With a mean-field microkinetic model on RPBE//rev-vdW-DF2 (worse than guessing on published processes), we obtain for nickel thermal ALD on the Ni(111) surface by alternating NiCl2 and NH3 pulses (doses: 10 Pa for 2 s then 100 Pa for 10 s, with 5 s purges) (remark: this model missed its lab check; growth may be false or begin too cold, as the functionals may put it too far downhill; saturation is unsure, as dense layers rebuild the surface; no growth of Ni) a net Ni growth per cycle (100 °C) of 0.00 atoms/nm², a net Ni growth per cycle (200 °C) of 0.00 atoms/nm², a net Ni growth per cycle (300 °C) of 0.00 atoms/nm² and a net Ni growth per cycle (400 °C) of 0.0095 atoms/nm².